Simulation summary

Ta2CrSi2C5 in No. 156 was studied in PET-OMat-S (machine-learned potential), where its lowest zone-center optical phonon frequency (negative if imaginary) equals 25.35 cm-1.

monoclinic ZrO2 ([100]–[010] shear strain: +2.25%) was studied in HLE17 (remark: doubtful), where its mh* (harmonic average over directions) equals 2.479 m_0.

Within HSE06+D3, SO2Cl2 in No. 43 (pressure: 2 GPa) is found to have an atomic volume of 19.2 Å³ per atom.

Within HSE06, LiLa2AgO2Te2 in No. 115 is found to have an E_form of -2.28 eV atom⁻¹.

HfAlCN in No. 156 was studied in HSE06, where its theoretical bandgap energy equals 0.63 eV.

ScInSe2 in No. 164 was studied in PBEsol, where its lowest zone-center optical phonon frequency (negative if imaginary) equals 42.14 cm-1.

Within r²SCAN, BeZnSe2 in No. 8 is found to have an atomic volume of 19.8 Å³ per atom.

Within PBEsol, WAg12 in No. 204 is found to have a calculated density of 10.98 g/cm^3, a nearest-neighbor distance averaged over all atoms of 2.767 Å, an a of 7.647 Å and an average distance from the Ag site to its 11 nearest neighbors of 2.860 Å.

Mg2CdAuZn4 in No. 6 was studied in PBEsol (remark: doubtful: it relaxed to a cell whose proportions differ from the given one's by over 8%), where its E_form equals -0.11 eV atom⁻¹.

Within HSE06+D3, ZrSeS4 in No. 10 is found to have an a of 5.946 Å, a lattice parameter b of 3.599 Å, a cell parameter along the c axis of 6.300 Å, a calculated density of 3.676 g/cm^3, a nearest-neighbor distance averaged over all atoms of 2.493 Å and a cell angle beta (conventional cell) of 89.93 degrees.

Within PET-OMat-S (machine-learned potential), W5Ag3 in Cmm2 is found to have a lowest zone-center optical phonon frequency (negative if imaginary) of -42.94 cm-1.

Sb4SSe3Te2 in No. 160 (under biaxial strain of -3% in the (0001) plane, other dimensions fixed) was studied in TASK, where its theoretical lowest direct bandgap equals 0.684 eV.

Within PBEsol, Ta2Co2Al in No. 127 is found to have an E_form of -0.30 eV atom⁻¹.

Within WC, L12 Pt3Ag in No. 221 (+0.75% [111] uniaxial strain) (remark: doubtful) is found to have a DOS near EF (about ±0.2 eV) of 0.949 states/eV per atom.

Cd3Hg2ZnTe6 in No. 156 (under biaxial strain of +2.4% in the (0001) plane, other dimensions fixed) was studied in Hartree-Fock, where its theoretical lowest direct bandgap equals 6.193 eV.

Within PBEsol, anti-ThCr2Si2-type Er2BiO2 in I4/mmm (at 2.5 GPa) is found to have a net magnetization of 1.14 μB/atom.

Within PBEsol+DMFT, CoNi2Pt3Al6 in Pm (on the lattice of CoNi2Cu3Al6) is found to have a long-time d-shell moment in the paramagnet (maximum over sites) of 0.361 μB, a maximum equal-time d-shell moment of 1.339 μB and a quasi-particle mass in units of the bare band mass of 1.293.

LiY2RuO6 in No. 12 was studied in HSE06, where its largest on-site spin moment equals 2.158 μB.

ordered Mo0.75W0.25O3 in No. 8 was studied in G0W0+BSE, where its binding energy Eb of the lowest-energy direct exciton equals 0.464 eV and its index of refraction n at a wavelength of 589 nm accounting for electron-hole attraction equals 2.393.

Within SevenNet-l3i5 (machine-learned potential), Cu4Co8Sn3Si in No. 166 is found to have a lowest zone-center optical phonon frequency (negative if imaginary) of 39.75 cm-1.

La2Sc4P2S in No. 8 was studied in PBEsol, where its DOS near EF (about ±0.2 eV) equals 0.946 states/eV per atom.

EuPd in No. 63 was studied in PBEsol+SOC, where its theoretical bandgap energy equals 0.00 eV.

Zn2SiO4 in I-42d (-3% uniaxial strain along [001], other dimensions held) was studied in PBEsol, where its nearest-neighbor distance averaged over all atoms equals 1.726 Å, its shortest center-to-vertex distance in the Zn coordination polyhedron equals 1.941 Å and its distance from Zn to its farthest first-shell neighbor equals 1.945 Å.

Mg5Zr4 in No. 139 ((110) plane strained biaxially by +2%) was studied in r²SCAN, where its a equals 9.809 Å, its cell parameter along the c axis equals 4.340 Å, its calculated density equals 3.872 g/cm^3, its nearest-neighbor distance averaged over all atoms equals 3.107 Å, its shortest center-to-vertex distance in the Zr coordination polyhedron equals 3.083 Å and its distance from Zr to its farthest first-shell neighbor equals 3.331 Å.

Sn8Ge3C5 in No. 6 was studied in SG4, where its DOS near EF (about ±0.4 eV) equals 0.293 states/eV per atom.

Within HSE06, ZrMoSi2C4 in No. 156 (P3m1 ordering, 30% unlike pairs) is found to have a theoretical bandgap energy of 0.00 eV.

Within r²SCAN+rVV10, SnReS4 in No. 12 is found to have an atomic volume of 21.4 Å³ per atom.

MgZrF6 in P4/mmm (P4/mmm order with 67% unlike pairs) was studied in r²SCAN, where its atomic volume equals 16.2 Å³ per atom.

Within AM05, Bi2FeAlO6 in No. 123 is found to have a DOS near EF (about ±0.2 eV) of 0.407 states/eV per atom, a spin polarization P close to the Fermi level of -79.23 % and a largest on-site spin moment of 1.551 μB.

CoNi2Si4 in R-3m was studied in SCAN+rVV10, where its E_form equals -0.36 eV atom⁻¹.

NaCuIn2Se4 in Aem2 was studied in r²SCAN (remark: doubtful: the gap is so narrow that the bands may be inverted), where its mh* (harmonic average over directions) equals 1.016 m_0.

K2ZnSe2 in No. 72 (with the lattice vectors of K2MnSe2) was studied in PET-OMat-S (machine-learned potential), where its polycrystalline shear modulus in the Voigt-Reuss-Hill approximation equals 9.85 GPa, its Hill-averaged Young's modulus equals 25.09 GPa, its isotropic Poisson ratio (VRH) equals 0.274, its polycrystalline P-wave velocity equals 3.137 km/s, its aggregate shear-wave velocity VS equals 1.751 km/s and its ΘD (elastic) equals 184.4 K.